Calculations on an N atom (bonded to 2 C and Hf, and to Al of the surface; one of 2 alike) of intact adsorbed Hf(NEtMe)4 on clean (111) surface of aluminum (adsorbate coverage of 0.69 per nm²) with r²SCAN+rVV10 yield a shortest bond length N-C of 1.48 Å, a longest bond length N-C of 1.49 Å, a bond length N-Hf of 2.37 Å, a bond length N-Al (to the surface) of 1.98 Å and a height above the adsorbate-free surface's top heavy atom of 2.6 Å.
Calculations on an N atom (in C6H16HfN2; bonded to 2 C and Hf, and to Zr of the surface) of the adsorbed product of the step O-H* + O-Hf(NEtMe)3* → (O)2Hf(NEtMe)2* + HNEtMe (earlier: Hf(NEtMe)4 binds at O-H and loses NEtMe as HNEtMe) on hydroxylated monoclinic ZrO2(001), with 7.5 bridging OH per nm² (coverage 0.93 per nm²) with r²SCAN+rVV10 (remark: the product may have lower forms) yield a shortest bond length N-C of 1.46 Å, a longest bond length N-C of 1.48 Å, a bond length N-Hf of 2.22 Å, a bond length N-Zr (to the surface) of 2.43 Å and a height above the adsorbate-free surface's top heavy atom of 1.2 Å.
With r²SCAN+rVV10, we obtain for an N atom (in C9H17N2Zr; bonded to 2 C and Zr; one of 2 alike) of the adsorbed product of the step O-H* + ZrCp(NMe2)3 → O-Zr(C5H5)(NMe2)2* + HNMe2 on OH-terminated α-Al2O3(0001) with terminal and bridging OH densities of 5.1 and 5.1 nm⁻², respectively (adsorbate coverage of 0.73 per nm²) (remark: the product may have lower forms) a shortest bond length N-C of 1.45 Å, a longest bond length N-C of 1.46 Å, a bond length N-Zr of 2.04 Å and a height above the adsorbate-free surface's top heavy atom of 2.7 Å.
Calculations on an N atom (in C6H14N; bonded to 2 C, and to 2 Zn of the surface) of the adsorbed product of the step SiH3* → SiH2* + H* (earlier: SiH3(NiPr2) dissociates at its bond to NiPr2) on bare (10-10) facet of hexagonal wurtzite ZnO (adsorbate coverage of 0.75 per nm²) with r²SCAN+rVV10 (remark: the product may have lower forms) yield a shortest bond length N-C of 1.49 Å, a longest bond length N-C of 1.50 Å, a shortest bond length N-Zn (to the surface) of 2.04 Å, a longest bond length N-Zn (to the surface) of 2.11 Å and a height above the adsorbate-free surface's top heavy atom of 1.7 Å.
With r²SCAN+rVV10, we obtain for an N atom (bonded to 2 C, and to Si of the surface) of intact adsorbed pyridine on bare 4H-SiC(11-20) (coverage 0.93 per nm²) a shortest bond length N-C of 1.48 Å, a longest bond length N-C of 1.49 Å, a bond length N-Si (to the surface) of 1.76 Å and a height above the adsorbate-free surface's top heavy atom of 1.1 Å.